crystal & symmetry & system & functional & remark & result & measured \\
\hline
Ta6CoC3S6 & C2/m & - & hybrid DFT (HSE06) & - & density of electronic states g(E) within roughly 0.4 eV on either side of the Fermi level 0.189 states/eV per atom; spin polarisation near the Fermi level -0.42 %; maximum site-projected spin moment 1.680 μB & - \\
MoN & I4/mmm & on the lattice of CrN & hybrid DFT (HSE06) & - & density of electronic states g(E) within roughly 0.4 eV on either side of the Fermi level 0.501 states/eV per atom & - \\
orthorhombic ReNb$_{3}$S$_{6}$Se$_{2}$ & Imm2, orthorhombic & - & r2SCAN+D3(BJ) & - & density of electronic states g(E) within roughly 0.4 eV on either side of the Fermi level 0.390 states/eV per atom & - \\
HfFe4Al8 & I4/mmm & at 5 GPa & hybrid DFT (HSE06) & - & density of electronic states g(E) within roughly 0.4 eV on either side of the Fermi level 0.319 states/eV per atom; spin polarisation near the Fermi level -21.64 %; maximum site-projected spin moment 2.497 μB & - \\
trigonal Sn$_{3}$Nb$_{2}$SSe$_{9}$ & P3m1, trigonal & biaxially strained by +1.5% in the (0001) plane & DFT (LDA) & - & density of electronic states g(E) within roughly 0.4 eV on either side of the Fermi level 0.334 states/eV per atom & - \\
orthorhombic Ni$_{4}$Hf$_{3}$Ge$_{4}$ & Immm, orthorhombic & - & DFT-PBEsol & - & density of electronic states g(E) within roughly 0.4 eV on either side of the Fermi level 0.399 states/eV per atom & - \\
Co4Pd5PtNi2 & P1 & P1 order with 25% unlike pairs & r2SCAN+rVV10 & - & density of electronic states g(E) within roughly 0.4 eV on either side of the Fermi level 0.844 states/eV per atom; spin polarisation near the Fermi level -64.78 %; maximum site-projected spin moment 2.181 μB & - \\
monoclinic Ir$_{4}$Hf$_{8}$As$_{3}$P & Cm, monoclinic & in the Hf$_{8}$Ni$_{4}$As$_{3}$P lattice & hybrid DFT (HSE06) & - & density of electronic states g(E) within roughly 0.4 eV on either side of the Fermi level 0.420 states/eV per atom & - \\
trigonal Ga$_{2}$Co$_{3}$Mn & P$\bar{3}$m1, trigonal & - & DFT (r2SCAN) & - & density of electronic states g(E) within roughly 0.4 eV on either side of the Fermi level 0.608 states/eV per atom; maximum site-projected spin moment 3.257 μB & - \\
hexagonal Al$_{6}$AuCuLa$_{6}$Si$_{4}$ & P$\bar{6}$2m, hexagonal & biaxially strained by +1.5% in the (0001) plane & optPBE-vdW & - & density of electronic states g(E) within roughly 0.4 eV on either side of the Fermi level 0.482 states/eV per atom & - \\
V2GaS4 & Fd-3m & - & PBEsol+SOC & not the ground state; doubtful: the average over energy may be far from the value at the Fermi level itself, and can even change the other way & density of electronic states g(E) within roughly 0.4 eV on either side of the Fermi level 0.695 states/eV per atom & - \\
tetragonal Sn$_{3}$Np & P4/mmm, tetragonal & - & DFT (r2SCAN) & - & density of electronic states g(E) within roughly 0.4 eV on either side of the Fermi level 0.678 states/eV per atom; maximum site-projected spin moment 3.913 μB & Sn3Np (AuCu3 type, Pm-3m): ordered moment 0.29 μB (for Np, from Mössbauer effect, not neutrons) \\